First-principles data

a-InGaZnO (In:Ga:Zn = 2:1:3), Ga atom (neighbours O at 1.81, 1.83, 1.88 and 1.98 Å; nearest metal In at 2.99 Å; 2.44 Å from the defect) at interstitial H (charge +1; as a hydroxyl; nearest metals Ga at 2.4 Å, Zn at 2.6 Å, Zn at 2.7 Å, In at 2.7 Å and Ga at 3.0 Å)
functional: LAK ΔSCF on r2SCAN geometries
remark: not checked against measurements; a learned potential made the glass; without the cell's charged background, about 0.2 eV higher per unit of positive charge
Ga 2p BE shift vs. mean Ga BE of the defect-free film: 0.28 eV